Simulation summary

- amorphous In-Ga-Zn-O (In:Ga:Zn = 2:1:3), O atom (neighbours Zn at 1.94 Å (which has 5 O), Zn at 1.95 Å (4 O), Zn at 1.98 Å (4 O), Ga at 2.24 Å (5 O)), sample 5, generated by quenching, no defect introduced, smeared by 1 eV, energy axis anchored to the peak position measured for ZnO: r2SCAN with half a core hole (remark: not checked against measurements; a learned potential made the glass) maximum cross-section σ_max of the 1st of 2 O K-edge absorption peaks 1.44 Mb, O K-edge XAS peak cross-section (peak 2 of 2) 0.65 Mb
- cubic Y2O3 [Ia-3], Zn on Y's site, on the Y site with 6 O neighbours at a mean 2.28 Å, net spin 1 μB at charge 0 and 0 μB at charge -1: HSE06 (remark: the same atoms are lower as another defect; such values missed their lab check) free-to-bound emission linewidth at 0 K (electron capture in charge state 0) 0.55 eV
- clean AlN(10-10), reaction GeH4(g) → GeH3* + H* (dissociative adsorption; GeH3 goes to the Al atom and H to the N atom) at two top atoms that face each other across a trough (bare Al and bare N), 1.23 nm² cell: r2SCAN+rVV10 (remark: this method missed its lab check on barriers) ΔE‡ (from the adsorbed state) 0.37 eV, ΔE‡ measured from the infinitely separated reactants -0.20 eV, activation energy for the back reaction 1.76 eV
- reaction SiH2Cl2* → SiHCl2* + H* on Si-terminated CoSi2(111) precovered with 2.7 Me-amd per nm², 1.49 nm² cell, Me-amd: N,N'-dimethylacetamidinate: harmonic transition-state theory on r2SCAN+rVV10//rev-vdW-DF2 (remark: the same calculation in rev-vdW-DF2 missed its lab check on clean surfaces' barriers; the layer has a lower arrangement that the search missed) log10 of the forward rate constant in s⁻¹ at 200 °C 10.5, log10 of the forward rate constant in s⁻¹ at 300 °C 10.8, log10 of the forward rate constant in s⁻¹ at 400 °C 11.0
- reaction WF₆(g) + B₂H₆(g) → W(s) + 2 BF₃(g) + 3 H₂(g): optB88-vdW//rev-vdW-DF2 (remark: this method missed its lab check, putting depositions too far uphill) reaction energy (electronic) -3.29 eV, reaction free energy at 200 °C with each gas at 1 bar -5.37 eV, reaction free energy at 300 °C with each gas at 1 bar -5.74 eV, reaction free energy at 400 °C with each gas at 1 bar -6.11 eV
- wurtzite GaN [P63mc], Cd on Ga's site next to interstitial Be, charge +1, C1 but nearly Cs symmetry, local vibrational mode: the 7th highest of 7, in a phonon gap: r2SCAN fractional contribution to the kinetic energy of the mode from one nitrogen atom located 1.60 Å from the defect beryllium 0.38, proportion of the vibrational mode's kinetic energy localised on the beryllium of the defect 0.20, fractional contribution to the kinetic energy of the mode from one nitrogen atom located 1.67 Å from the defect beryllium 0.12, fractional contribution to the kinetic energy of the mode from one nitrogen atom located 1.68 Å from the defect beryllium 0.10, squared amplitude of the normalized mass-weighted eigenvector on a Ga atom 2.21 Å from the defect Be 0.04, squared amplitude of the normalised mass-weighted eigenvector on a Ga atom 2.29 Å from the defect Be, larger of 2 such values 0.04
- In₂O₃ with an amorphous structure, In atom (bonded to 6 O; 3.67 Å from the defect) at interstitial H (charge -1; as H on metal; nearest metals In at 1.7 Å, In at 2.2 Å, In at 2.6 Å, In at 2.8 Å and In at 2.9 Å): r2SCAN (remark: such values missed their lab check, which had only other elements; a learned potential made the glass; usually not the lowest form at this charge) nuclear quadrupole interaction constant C_Q(¹¹⁵In) 112 MHz, quadrupolar asymmetry parameter η_Q 0.64
- Ru [P63/mmc], cleavage through a sheet of Sn on Ru sites in the (0001) plane, 3.95 Sn per nm² or 1 per 4 primitive cells of the plane, neutral cell, cut between atomic planes 2.13 Å apart, with Sn on the relaxed surface after cleaving: r2SCAN (remark: r2SCAN probably overstates the clean faces' magnetism) q_Bader(Sn) 0.43 e, minimum Sn-Ru distance 2.766 Å, Sn height above the topmost host atom 0.58 Å